Relaxed structures from a DFT study of the reaction N-WF3(NH2)2* + NH3 → N-WF2(NH2)3* + HF (co-reactant's ligand exchange; following N-H* + WF6 → N-WF5* + HF and then N-WF5* + NH3 → N-WF4(NH2)* + HF and then N-WF4(NH2)* + NH3 → N-WF3(NH2)2* + HF; the grafted W is bonded to one N of the surface; one surface proton has also moved) on β-Si3N4(0001) with 6.0 NH2 and 6.0 NH per nm²

They can include metastable forms, forms that only their symmetry keeps from distorting, and reference structures, such as a clean host or a free molecule. Many lattices were held, and may come from another functional. Learned potentials proposed many of the starting structures, and made any amorphous part.

A slab (3 F, 51 H, 72 N, 45 Si and 1 W atoms), relaxed in r2SCAN+rVV10 with the first 60 atoms held:
172
Lattice="13.1581 0 0 -6.5791 11.3953 0 0 0 27.5" pbc="T T F"
H 10.907 0.976 6
H 6.859 1.361 6
H 1.971 1.461 6
H 4.328 4.775 6
H 0.28 5.159 6
H 8.55 5.26 6
H -2.251 8.573 6
H 6.859 8.958 6
H 1.971 9.058 6
H 4.546 1.866 6.36
H -0.657 2.727 6.36
H 9.268 3.005 6.359
H -2.033 5.664 6.36
H 5.922 6.525 6.36
H 2.69 6.803 6.359
H 4.546 9.463 6.36
H -0.657 10.323 6.36
H -3.89 10.602 6.359
N 8.772 0 7.197
Si 10.487 0.212 7.197
Si 7.731 1.378 7.197
Si 1.52 2.207 7.197
N -0.203 2.392 7.197
N 4.609 2.426 7.197
N 8.752 2.779 7.197
N 2.193 3.798 7.197
Si 3.908 4.011 7.197
Si 1.152 5.177 7.197
Si 8.099 6.006 7.197
N -1.97 6.225 7.197
N 6.376 6.19 7.197
N 2.173 6.577 7.197
N -4.386 7.597 7.197
Si -2.672 7.809 7.197
Si 7.731 8.975 7.197
Si 1.52 9.804 7.197
N -0.203 9.989 7.197
N 4.609 10.023 7.197
N -4.406 10.375 7.197
N 4.386 0 8.649
N 10.985 1.02 8.649
N 1.97 1.372 8.649
N 6.782 1.406 8.649
Si 5.059 1.591 8.649
Si -1.152 2.42 8.649
Si 9.251 3.586 8.649
N -2.193 3.798 8.649
N 4.406 4.818 8.649
N 0.203 5.205 8.649
N 8.549 5.171 8.649
Si -1.52 5.39 8.649
Si 5.427 6.218 8.649
Si 2.672 7.384 8.649
N 4.386 7.597 8.649
N -2.173 8.617 8.649
N 1.97 8.969 8.649
N 6.782 9.003 8.649
Si 5.059 9.188 8.649
Si -1.152 10.017 8.649
Si -3.908 11.183 8.649
Si 10.496 0.199 10.103
Si 7.741 1.386 10.1
Si 1.505 2.207 10.101
N -0.221 2.396 10.096
N 4.621 2.419 10.093
N 8.761 2.79 10.093
N 2.188 3.801 10.123
Si 3.911 4.001 10.106
Si 1.153 5.181 10.098
Si 8.087 6.012 10.1
N -1.963 6.213 10.092
N 6.36 6.185 10.094
N 2.184 6.585 10.101
N -4.386 7.599 10.119
Si -2.668 7.8 10.103
Si 7.739 8.99 10.11
Si 1.501 9.808 10.103
N -0.218 9.984 10.096
N 4.618 10.007 10.099
N -4.398 10.391 10.092
N 2.196 11.389 10.126
N 1.962 1.383 11.548
N 6.801 1.411 11.549
Si 5.083 1.578 11.545
Si 9.237 3.611 11.549
Si 2.706 7.439 11.5
N 10.987 1 11.556
Si -1.167 2.405 11.559
N 10.961 3.798 11.65
N 4.381 4.817 11.567
N 0.21 5.236 11.556
N 8.528 5.184 11.554
Si -1.525 5.39 11.556
Si 5.422 6.2 11.556
N 4.398 7.602 11.628
N -2.162 8.594 11.556
N 1.935 8.965 11.574
N 6.809 9.019 11.568
Si 5.101 9.196 11.563
Si -1.166 10 11.559
Si -3.908 11.201 11.552
N -2.188 11.392 11.632
N -0.139 2.437 12.926
N 4.593 2.441 12.922
N 8.725 2.743 12.926
N -2.038 6.249 12.936
N 6.411 6.227 12.939
N -0.161 10.018 12.943
N 4.567 10.054 12.934
N -4.409 10.344 12.929
Si 10.476 0.222 13.028
Si 7.712 1.371 13.025
Si 1.556 2.202 13.019
Si 3.933 3.998 13.049
Si 1.099 5.077 13.019
Si 8.107 6.021 13.021
N 2.185 6.553 12.99
Si -2.694 7.832 13.025
Si 1.53 9.834 13.04
N 2.214 3.805 13.142
Si 7.73 8.982 13.064
N 8.771 0.017 13.155
N 8.767 7.603 13.153
H -2.483 5.624 13.613
H 3.032 6.38 13.559
H 1.716 7.263 13.583
H -0.528 10.667 13.64
H 4.249 1.818 13.652
H 9.397 2.858 13.677
H -0.493 3.059 13.652
H 6.009 6.825 13.663
H 4.404 9.428 13.721
H -3.694 10.358 13.655
N 6.751 1.294 14.447
N 2.11 1.409 14.436
N 0.13 5.128 14.418
N 8.648 5.19 14.44
H -0.616 5.814 14.412
N -2.25 8.721 14.429
N 10.97 0.98 14.487
N 4.383 4.746 14.502
N 1.96 8.964 14.466
N 6.897 9.008 14.541
H 11.919 1.314 14.576
H 8.217 4.284 14.58
H 5.278 5.207 14.565
H -1.271 8.879 14.619
H 1.771 0.481 14.65
H 6.116 2.045 14.677
H 6.121 9.62 14.738
F 4.278 7.597 14.89
H 10.329 1.506 15.061
H 3.706 5.175 15.123
H 6.892 8.199 15.154
H 7.202 0.908 15.267
H 2.16 1.992 15.262
H 0.685 5.219 15.265
H 8.455 5.767 15.257
H -2.768 8.482 15.265
H 3.907 10.77 15.701
F 2.316 6.399 15.771
W 2.746 8.338 15.944
N 3.772 9.955 16.294
H 6.348 5.574 16.662
N 6.536 6.573 16.674
H 5.613 7.009 16.706
H 0.272 8.762 16.884
N 1.216 8.528 17.148
H 4.4 9.955 17.087
F 3.75 7.741 17.528
H 6.952 6.758 17.582
H 1.27 8.184 18.097

A slab (3 F, 51 H, 72 N, 45 Si and 1 W atoms), relaxed in r2SCAN+rVV10 with the first 60 atoms held:
172
Lattice="13.1581 0 0 -6.5791 11.3953 0 0 0 27.5" pbc="T T F"
H 10.907 0.976 6
H 6.859 1.361 6
H 1.971 1.461 6
H 4.328 4.775 6
H 0.28 5.159 6
H 8.55 5.26 6
H -2.251 8.573 6
H 6.859 8.958 6
H 1.971 9.058 6
H 4.546 1.866 6.36
H -0.657 2.727 6.36
H 9.268 3.005 6.359
H -2.033 5.664 6.36
H 5.922 6.525 6.36
H 2.69 6.803 6.359
H 4.546 9.463 6.36
H -0.657 10.323 6.36
H -3.89 10.602 6.359
N 8.772 0 7.197
Si 10.487 0.212 7.197
Si 7.731 1.378 7.197
Si 1.52 2.207 7.197
N -0.203 2.392 7.197
N 4.609 2.426 7.197
N 8.752 2.779 7.197
N 2.193 3.798 7.197
Si 3.908 4.011 7.197
Si 1.152 5.177 7.197
Si 8.099 6.006 7.197
N -1.97 6.225 7.197
N 6.376 6.19 7.197
N 2.173 6.577 7.197
N -4.386 7.597 7.197
Si -2.672 7.809 7.197
Si 7.731 8.975 7.197
Si 1.52 9.804 7.197
N -0.203 9.989 7.197
N 4.609 10.023 7.197
N -4.406 10.375 7.197
N 4.386 0 8.649
N 10.985 1.02 8.649
N 1.97 1.372 8.649
N 6.782 1.406 8.649
Si 5.059 1.591 8.649
Si -1.152 2.42 8.649
Si 9.251 3.586 8.649
N -2.193 3.798 8.649
N 4.406 4.818 8.649
N 0.203 5.205 8.649
N 8.549 5.171 8.649
Si -1.52 5.39 8.649
Si 5.427 6.218 8.649
Si 2.672 7.384 8.649
N 4.386 7.597 8.649
N -2.173 8.617 8.649
N 1.97 8.969 8.649
N 6.782 9.003 8.649
Si 5.059 9.188 8.649
Si -1.152 10.017 8.649
Si -3.908 11.183 8.649
Si 10.494 0.2 10.102
Si 7.741 1.387 10.102
Si 1.503 2.205 10.101
N -0.221 2.398 10.096
N 4.617 2.417 10.092
N 8.76 2.792 10.094
N 2.186 3.799 10.121
Si 3.908 3.999 10.104
Si 1.152 5.18 10.097
Si 8.089 6.011 10.101
N -1.963 6.214 10.09
N 6.36 6.184 10.097
N 2.186 6.583 10.1
N -4.384 7.599 10.119
Si -2.667 7.802 10.103
Si 7.74 8.988 10.107
Si 1.5 9.808 10.102
N -0.219 9.982 10.099
N 4.618 10.008 10.098
N -4.398 10.39 10.093
N 2.195 11.389 10.123
N 6.798 1.412 11.547
Si 5.083 1.576 11.543
Si 2.708 7.439 11.498
N 10.985 1.007 11.552
N 1.958 1.379 11.55
Si -1.169 2.408 11.558
Si 9.235 3.61 11.554
N 10.96 3.801 11.65
N 4.372 4.817 11.565
N 0.207 5.24 11.554
N 8.528 5.186 11.556
Si -1.528 5.393 11.554
Si 5.419 6.195 11.555
N 4.4 7.6 11.634
N -2.164 8.594 11.558
N 1.938 8.963 11.569
N 6.808 9.012 11.563
Si 5.1 9.198 11.561
Si -1.159 9.997 11.57
Si -3.907 11.199 11.555
N -2.186 11.388 11.639
N -0.148 2.429 12.932
N 4.584 2.44 12.916
N 8.724 2.745 12.93
N 6.408 6.205 12.941
N -2.041 6.253 12.936
N 4.563 10.066 12.921
N -4.409 10.345 12.937
Si 10.468 0.234 13.022
Si 7.702 1.375 13.031
Si 1.55 2.202 13.02
Si 3.921 3.992 13.043
Si 1.094 5.083 13.016
Si 8.103 6.017 13.025
N 2.194 6.548 12.99
Si -2.702 7.833 13.025
Si 1.546 9.834 13.039
N -0.151 10.005 12.958
N 8.768 0.021 13.142
N 2.202 3.807 13.133
Si 7.728 8.984 13.058
N 8.756 7.6 13.153
H 3.047 6.342 13.537
H 4.246 1.817 13.648
H -0.495 3.066 13.649
H -2.482 5.62 13.607
H 1.756 7.265 13.6
H -3.678 10.34 13.648
H -0.49 10.688 13.641
H 9.422 2.806 13.664
H 5.936 6.67 13.713
H 4.445 9.461 13.73
N 6.739 1.287 14.445
N 2.119 1.423 14.438
N 0.127 5.135 14.416
N 8.658 5.197 14.441
H -0.613 5.828 14.414
N -2.269 8.727 14.426
N 2.051 8.957 14.442
N 10.919 1.022 14.476
N 4.347 4.742 14.497
N 6.898 9.138 14.544
H 11.828 1.432 14.62
H 6.091 2.044 14.615
H 8.263 4.288 14.643
H -1.297 8.925 14.611
H 6.372 9.999 14.639
H 1.809 0.49 14.667
H 5.285 5.05 14.689
H 6.319 8.397 14.926
F 4.393 7.577 15.03
H 10.221 1.314 15.144
H 3.681 5.151 15.141
H 7.277 1.077 15.293
H 2.196 2.012 15.257
H 0.679 5.21 15.265
H 8.655 5.779 15.27
H -2.799 8.527 15.264
H 4.088 10.692 15.666
F 2.331 6.423 15.775
W 2.781 8.34 15.957
N 3.847 9.948 16.317
H 0.266 8.911 16.685
N 1.177 8.658 17.036
H 2.302 11.275 16.994
N 8.277 0.702 17.08
H 4.506 9.89 17.084
H 7.453 0.389 17.584
H 8.749 1.353 17.7
F 3.555 7.815 17.666
H 1.15 8.366 18.004

A slab (3 F, 51 H, 72 N, 45 Si and 1 W atoms), relaxed in r2SCAN+rVV10 with the first 60 atoms held:
172
Lattice="13.1581 0 0 -6.5791 11.3953 0 0 0 27.5" pbc="T T F"
H 10.907 0.976 6
H 6.859 1.361 6
H 1.971 1.461 6
H 4.328 4.775 6
H 0.28 5.159 6
H 8.55 5.26 6
H -2.251 8.573 6
H 6.859 8.958 6
H 1.971 9.058 6
H 4.546 1.866 6.36
H -0.657 2.727 6.36
H 9.268 3.005 6.359
H -2.033 5.664 6.36
H 5.922 6.525 6.36
H 2.69 6.803 6.359
H 4.546 9.463 6.36
H -0.657 10.323 6.36
H -3.89 10.602 6.359
N 8.772 0 7.197
Si 10.487 0.212 7.197
Si 7.731 1.378 7.197
Si 1.52 2.207 7.197
N -0.203 2.392 7.197
N 4.609 2.426 7.197
N 8.752 2.779 7.197
N 2.193 3.798 7.197
Si 3.908 4.011 7.197
Si 1.152 5.177 7.197
Si 8.099 6.006 7.197
N -1.97 6.225 7.197
N 6.376 6.19 7.197
N 2.173 6.577 7.197
N -4.386 7.597 7.197
Si -2.672 7.809 7.197
Si 7.731 8.975 7.197
Si 1.52 9.804 7.197
N -0.203 9.989 7.197
N 4.609 10.023 7.197
N -4.406 10.375 7.197
N 4.386 0 8.649
N 10.985 1.02 8.649
N 1.97 1.372 8.649
N 6.782 1.406 8.649
Si 5.059 1.591 8.649
Si -1.152 2.42 8.649
Si 9.251 3.586 8.649
N -2.193 3.798 8.649
N 4.406 4.818 8.649
N 0.203 5.205 8.649
N 8.549 5.171 8.649
Si -1.52 5.39 8.649
Si 5.427 6.218 8.649
Si 2.672 7.384 8.649
N 4.386 7.597 8.649
N -2.173 8.617 8.649
N 1.97 8.969 8.649
N 6.782 9.003 8.649
Si 5.059 9.188 8.649
Si -1.152 10.017 8.649
Si -3.908 11.183 8.649
Si 10.493 0.202 10.104
Si 7.74 1.389 10.101
Si 1.504 2.207 10.102
N -0.22 2.392 10.094
N 4.617 2.413 10.095
N 8.759 2.792 10.094
N 2.192 3.798 10.132
Si 3.913 3.997 10.099
Si 1.157 5.187 10.101
Si 8.087 6.006 10.103
N -1.965 6.213 10.092
N 6.362 6.191 10.094
N 2.184 6.587 10.09
N -4.387 7.598 10.135
Si -2.665 7.799 10.104
Si 7.738 8.988 10.102
Si 1.505 9.803 10.104
N -0.219 9.986 10.095
N 4.617 10.009 10.096
N -4.4 10.39 10.095
N 2.194 11.393 10.131
Si 2.673 7.399 11.542
N 4.388 0 11.643
N 10.992 1.002 11.558
N 1.95 1.374 11.556
N 6.798 1.418 11.551
Si 5.082 1.583 11.554
Si -1.165 2.411 11.557
Si 9.243 3.599 11.56
N 10.961 3.799 11.645
N 4.414 4.801 11.554
N 0.211 5.223 11.552
N 8.526 5.174 11.559
Si -1.511 5.386 11.553
Si 5.421 6.205 11.553
N -2.171 8.6 11.559
N 1.947 8.965 11.56
N 6.793 9.02 11.559
Si 5.072 9.186 11.557
Si -1.163 10.003 11.558
Si -3.908 11.201 11.554
N 4.39 7.595 11.652
N -0.155 2.44 12.934
N 4.568 2.448 12.935
N 8.752 2.719 12.939
N -2.031 6.25 12.93
N 6.422 6.22 12.94
N 2.205 6.493 12.922
N -0.16 10.02 12.938
N 4.551 10.049 12.936
N -4.393 10.324 12.938
Si 10.475 0.235 13.029
Si 7.72 1.357 13.02
Si 1.536 2.208 13.019
Si 3.896 4.01 13.004
Si 1.135 5.149 13.015
Si 8.121 6.009 13.024
Si -2.68 7.827 13.027
Si 7.729 8.969 13.015
Si 1.531 9.813 13.028
N 2.196 3.797 13.171
N 8.767 7.603 13.191
N 2.192 11.389 13.177
H 4.162 1.815 13.626
H 9.504 2.664 13.629
H -0.484 3.125 13.619
H -2.437 5.616 13.62
H 2.998 6.363 13.551
H 6.078 6.887 13.628
H -3.63 10.273 13.615
H -0.516 10.67 13.639
H 4.18 9.432 13.653
H 1.863 7.857 14.07
N 10.928 1.132 14.428
N 6.718 1.282 14.416
N 2.097 1.381 14.428
N 4.352 4.905 14.431
N 0.138 5.109 14.418
N 8.675 5.176 14.426
N -2.236 8.714 14.441
N 1.955 8.838 14.395
N 6.726 8.968 14.443
H 1.795 0.424 14.549
H 11.902 1.402 14.47
H 5.353 5.021 14.548
H -0.532 5.868 14.474
H 6.161 9.808 14.545
H 6.083 2.04 14.615
H 8.397 4.214 14.561
H -1.252 8.864 14.629
H 7.187 0.926 15.238
H 10.669 0.632 15.273
H 1.98 1.91 15.284
H 3.942 4.5 15.267
H 0.693 5.105 15.268
H 8.662 5.702 15.289
H -2.703 8.392 15.28
H 7.286 8.835 15.28
H 4.006 6.829 15.371
H 4.897 8.229 15.359
N 4.158 7.72 15.849
F 3.726 10.147 16.142
F 1.845 6.965 16.209
W 2.225 8.888 16.316
H 8.748 0.068 16.648
N 1.519 10.69 16.637
H 4.494 7.518 16.788
H 0.576 10.941 16.888
N 0.39 8.617 17.026
H 0.118 7.653 17.159
H -0.096 9.242 17.651
F 3.025 8.485 18.023

A slab (3 F, 51 H, 72 N, 45 Si and 1 W atoms), relaxed in r2SCAN+rVV10 with the first 60 atoms held:
172
Lattice="13.1581 0 0 -6.5791 11.3953 0 0 0 27.5" pbc="T T F"
H 10.907 0.976 6
H 6.859 1.361 6
H 1.971 1.461 6
H 4.328 4.775 6
H 0.28 5.159 6
H 8.55 5.26 6
H -2.251 8.573 6
H 6.859 8.958 6
H 1.971 9.058 6
H 4.546 1.866 6.36
H -0.657 2.727 6.36
H 9.268 3.005 6.359
H -2.033 5.664 6.36
H 5.922 6.525 6.36
H 2.69 6.803 6.359
H 4.546 9.463 6.36
H -0.657 10.323 6.36
H -3.89 10.602 6.359
N 8.772 0 7.197
Si 10.487 0.212 7.197
Si 7.731 1.378 7.197
Si 1.52 2.207 7.197
N -0.203 2.392 7.197
N 4.609 2.426 7.197
N 8.752 2.779 7.197
N 2.193 3.798 7.197
Si 3.908 4.011 7.197
Si 1.152 5.177 7.197
Si 8.099 6.006 7.197
N -1.97 6.225 7.197
N 6.376 6.19 7.197
N 2.173 6.577 7.197
N -4.386 7.597 7.197
Si -2.672 7.809 7.197
Si 7.731 8.975 7.197
Si 1.52 9.804 7.197
N -0.203 9.989 7.197
N 4.609 10.023 7.197
N -4.406 10.375 7.197
N 4.386 0 8.649
N 10.985 1.02 8.649
N 1.97 1.372 8.649
N 6.782 1.406 8.649
Si 5.059 1.591 8.649
Si -1.152 2.42 8.649
Si 9.251 3.586 8.649
N -2.193 3.798 8.649
N 4.406 4.818 8.649
N 0.203 5.205 8.649
N 8.549 5.171 8.649
Si -1.52 5.39 8.649
Si 5.427 6.218 8.649
Si 2.672 7.384 8.649
N 4.386 7.597 8.649
N -2.173 8.617 8.649
N 1.97 8.969 8.649
N 6.782 9.003 8.649
Si 5.059 9.188 8.649
Si -1.152 10.017 8.649
Si -3.908 11.183 8.649
Si 10.497 0.199 10.108
Si 7.74 1.391 10.104
Si 1.503 2.208 10.1
N -0.221 2.394 10.097
N 4.622 2.419 10.094
N 8.765 2.788 10.094
N 2.188 3.801 10.124
Si 3.911 3.999 10.1
Si 1.153 5.181 10.1
Si 8.092 6.007 10.102
N -1.961 6.213 10.093
N 6.365 6.185 10.089
N 2.188 6.581 10.099
N -4.384 7.598 10.122
Si -2.666 7.801 10.103
Si 7.739 8.989 10.108
Si 1.498 9.809 10.097
N -0.221 9.993 10.091
N 4.616 10.005 10.102
N -4.401 10.395 10.093
N 2.195 11.391 10.136
Si 2.708 7.435 11.499
Si -1.178 10.015 11.549
N 4.38 0.012 11.633
N 10.997 0.991 11.569
N 1.955 1.391 11.554
N 6.803 1.423 11.558
Si 5.084 1.591 11.555
Si -1.165 2.405 11.561
Si 9.245 3.599 11.558
N -2.192 3.797 11.645
N 4.389 4.817 11.553
N 0.213 5.244 11.562
N 8.535 5.172 11.553
Si -1.523 5.391 11.559
Si 5.432 6.199 11.55
N 4.403 7.595 11.633
N -2.162 8.6 11.553
N 1.928 8.957 11.557
N 6.807 9.021 11.565
Si 5.098 9.19 11.567
Si -3.918 11.208 11.555
N -0.141 2.455 12.929
N 4.584 2.46 12.936
N 8.765 2.716 12.938
N 6.432 6.224 12.924
N -2.029 6.252 12.94
N 4.541 10.023 12.943
N -0.174 10.054 12.922
N -4.417 10.347 12.932
Si 10.485 0.209 13.04
Si 7.724 1.365 13.033
Si 1.551 2.219 13.021
Si 3.925 4.023 13.031
Si 1.105 5.108 13.026
Si 8.128 6.013 13.02
N 2.216 6.553 12.991
Si -2.685 7.836 13.026
Si 1.507 9.82 13.014
N 2.211 3.821 13.149
N -4.382 7.603 13.15
Si 7.733 8.974 13.053
N 2.194 11.389 13.189
H 3.078 6.297 13.517
H 4.196 1.833 13.641
H 9.509 2.684 13.637
H -2.482 5.633 13.619
H 6.064 6.853 13.635
H 1.818 7.291 13.622
H -3.687 10.342 13.645
H -0.506 10.742 13.601
H -0.513 3.059 13.661
H 4.358 9.414 13.739
N 10.965 1.095 14.438
N 6.722 1.292 14.429
N 2.11 1.417 14.433
N 4.34 4.937 14.402
N 0.168 5.189 14.444
N 8.679 5.188 14.429
H -0.595 5.855 14.438
N -2.246 8.732 14.421
N 1.856 8.877 14.4
H 11.954 1.304 14.495
H 8.369 4.229 14.522
N 6.865 8.957 14.508
H 1.778 0.48 14.618
H 6.079 2.048 14.614
H 5.28 5.26 14.567
H -1.301 9.046 14.581
H 6.094 9.562 14.738
H 6.929 8.175 15.148
H 3.707 5.13 15.169
H 10.664 0.66 15.304
H 7.136 0.934 15.28
H 2.112 1.982 15.272
H 0.722 5.282 15.291
H 8.43 5.708 15.268
H -2.768 8.568 15.27
F 4.24 8.339 15.693
H 2.33 11.159 15.747
F 2.539 6.546 15.925
H -0.303 7.918 16.141
W 2.31 8.516 16.091
H 5.482 7.048 16.431
N 2.497 10.444 16.44
N 6.379 6.588 16.604
N 0.488 8.15 16.724
H 6.166 5.624 16.846
H 2.745 10.804 17.351
H 6.738 7.009 17.456
H 0.349 7.852 17.681
F 2.794 8.43 17.967

A slab (2 F, 50 H, 72 N, 45 Si and 1 W atoms), relaxed in r2SCAN+rVV10 with the first 60 atoms held:
170
Lattice="13.1581 0 0 -6.5791 11.3953 0 0 0 27.5" pbc="T T F"
H 10.907 0.976 6
H 6.859 1.361 6
H 1.971 1.461 6
H 4.328 4.775 6
H 0.28 5.159 6
H 8.55 5.26 6
H -2.251 8.573 6
H 6.859 8.958 6
H 1.971 9.058 6
H 4.546 1.866 6.36
H -0.657 2.727 6.36
H 9.268 3.005 6.359
H -2.033 5.664 6.36
H 5.922 6.525 6.36
H 2.69 6.803 6.359
H 4.546 9.463 6.36
H -0.657 10.323 6.36
H -3.89 10.602 6.359
N 8.772 0 7.197
Si 10.487 0.212 7.197
Si 7.731 1.378 7.197
Si 1.52 2.207 7.197
N -0.203 2.392 7.197
N 4.609 2.426 7.197
N 8.752 2.779 7.197
N 2.193 3.798 7.197
Si 3.908 4.011 7.197
Si 1.152 5.177 7.197
Si 8.099 6.006 7.197
N -1.97 6.225 7.197
N 6.376 6.19 7.197
N 2.173 6.577 7.197
N -4.386 7.597 7.197
Si -2.672 7.809 7.197
Si 7.731 8.975 7.197
Si 1.52 9.804 7.197
N -0.203 9.989 7.197
N 4.609 10.023 7.197
N -4.406 10.375 7.197
N 4.386 0 8.649
N 10.985 1.02 8.649
N 1.97 1.372 8.649
N 6.782 1.406 8.649
Si 5.059 1.591 8.649
Si -1.152 2.42 8.649
Si 9.251 3.586 8.649
N -2.193 3.798 8.649
N 4.406 4.818 8.649
N 0.203 5.205 8.649
N 8.549 5.171 8.649
Si -1.52 5.39 8.649
Si 5.427 6.218 8.649
Si 2.672 7.384 8.649
N 4.386 7.597 8.649
N -2.173 8.617 8.649
N 1.97 8.969 8.649
N 6.782 9.003 8.649
Si 5.059 9.188 8.649
Si -1.152 10.017 8.649
Si -3.908 11.183 8.649
Si 10.496 0.2 10.108
Si 7.739 1.389 10.105
Si 1.503 2.207 10.101
N -0.221 2.395 10.097
N 4.621 2.418 10.095
N 8.764 2.789 10.094
N 2.189 3.799 10.124
Si 3.911 3.998 10.099
Si 1.154 5.182 10.1
Si 8.092 6.007 10.101
N -1.962 6.214 10.092
N 6.365 6.185 10.089
N 2.191 6.579 10.099
N -4.385 7.599 10.126
Si -2.666 7.801 10.103
Si 7.74 8.99 10.105
Si 1.499 9.808 10.099
N -0.221 9.993 10.091
N 4.617 10.006 10.1
N -4.402 10.395 10.096
N 2.196 11.392 10.134
N 4.392 4.817 11.55
Si 2.706 7.433 11.504
N 4.38 0.011 11.64
N 10.998 0.991 11.568
N 1.953 1.389 11.556
N 6.801 1.42 11.557
Si 5.084 1.591 11.558
Si -1.165 2.405 11.562
Si 9.244 3.596 11.56
N -2.193 3.798 11.647
N 0.214 5.246 11.562
N 8.539 5.174 11.551
Si -1.52 5.391 11.556
Si 5.433 6.198 11.55
N 4.404 7.594 11.635
N -2.164 8.604 11.551
N 1.934 8.958 11.553
N 6.802 9.022 11.561
Si 5.09 9.19 11.566
Si -1.172 10.017 11.551
Si -3.917 11.207 11.56
N -0.142 2.453 12.931
N 4.585 2.466 12.938
N 8.752 2.717 12.938
N 6.435 6.216 12.927
N -2.025 6.255 12.939
N -0.168 10.04 12.922
N 4.547 10.026 12.946
N -4.416 10.341 12.941
Si 10.481 0.211 13.038
Si 7.72 1.356 13.035
Si 1.55 2.224 13.02
Si 3.921 4.026 13.025
Si 1.108 5.121 13.028
Si 8.13 6.015 13.014
N 2.218 6.557 12.998
Si -2.676 7.841 13.024
Si 7.728 8.969 13.035
Si 1.515 9.802 13.029
N 2.209 3.826 13.143
N -4.377 7.604 13.162
N 2.194 11.384 13.183
H 3.084 6.284 13.513
H 4.206 1.839 13.648
H 9.495 2.688 13.639
H -2.488 5.628 13.603
H 6.105 6.915 13.597
H 1.862 7.323 13.644
H -3.667 10.311 13.636
H -0.515 10.699 13.619
H -0.512 3.06 13.661
H 4.258 9.407 13.706
N 10.954 1.105 14.434
N 6.727 1.284 14.432
N 2.117 1.424 14.431
N 4.312 4.973 14.386
N 0.165 5.179 14.445
N 8.698 5.186 14.416
H -0.615 5.825 14.421
N -2.251 8.746 14.42
N 6.77 8.846 14.442
N 1.923 8.857 14.376
H 11.944 1.301 14.508
H 1.797 0.481 14.606
H 6.09 2.036 14.647
H 8.377 4.241 14.577
H 5.257 5.277 14.56
H -1.294 9.001 14.617
H 5.978 9.413 14.701
H 3.698 5.079 15.183
H 7.168 8.382 15.244
H 10.623 0.7 15.304
H 7.091 0.836 15.262
H 2.107 1.983 15.274
H 0.714 5.306 15.291
H 8.69 5.727 15.27
H -2.745 8.514 15.271
H 2.276 11.197 15.611
H -0.294 7.587 15.825
F 2.509 6.618 15.973
W 2.172 8.589 16.151
N 4.198 8.462 16.287
N 2.252 10.544 16.381
H 4.565 7.534 16.465
N 0.278 8.069 16.505
H 4.631 9.114 16.931
H 2.302 10.976 17.294
H 0.046 7.773 17.445
F 2.106 8.714 18.101
